Compound, Case, Functional, Remark, Result
pristine W(110), "reaction Hf(NMe2)4 → C8H23HfN4* + H* (by C-H scission; Hf(NMe2)4 = tetrakis(dimethylamido)hafnium) at a full inhibitor layer of phenylphosphonic acid (bound by PhPO3H2 → PC6H6O3* + ½ H2; 2.0 per nm²), less one molecule per cell,, 1.48 nm² cell", r2SCAN+rVV10, -, Bader partial charge on the reacting W atom in the transition-state structure 0.26 e; Bader partial charge on the reacting C atom in the transition-state structure 0.09 e; Bader partial charge on the reacting H atom in the transition-state structure -0.19 e
a-HfO2 (6.7 OH/nm²) after dissociative adsorption of WCl5 into WCl4* and Cl*, "reaction WCl4* + H2 → WHCl3* + HCl, 1.19 nm² cell", r2SCAN+rVV10, one patch of a glass that a learned potential made, Bader partial charge on the reacting W atom in the transition-state structure 2.31 e; Bader partial charge on the reacting Cl atom in the transition-state structure -0.56 e
"β-Mo2N-type W2N(001), tetragonal, bare", "reaction MoO2Cl2 → MoO2Cl* + Cl* at a full inhibitor layer of (dimethylamino)trimethylsilane (bound by SiMe3(NMe2) → SiC5H14N* + ½ H2; 2.0 per nm²), less one molecule per cell,, 1.46 nm² cell", r2SCAN+rVV10, its electronic state is in doubt; the slab has a lower form, Bader partial charge on the reacting W atom in the transition-state structure 0.92 e; Bader partial charge on the reacting Mo atom in the transition-state structure 1.59 e; Bader partial charge on the reacting Cl atom in the transition-state structure -0.63 e
clean TiN (100) facet, "reaction WOCl4 → WOCl3* + Cl* at a full inhibitor layer of butanethiol (bound by BuSH → C4H9S* + ½ H2; 5.6 per nm²), less one molecule per cell,, 1.78 nm² cell", r2SCAN+rVV10, "other bonds change too; the inhibitors move aside, over an unknown barrier; the reference layer relaxed to a lower form", Bader partial charge on the reacting W atom in the transition-state structure 2.19 e; Bader partial charge on the reacting Cl atom in the transition-state structure -0.64 e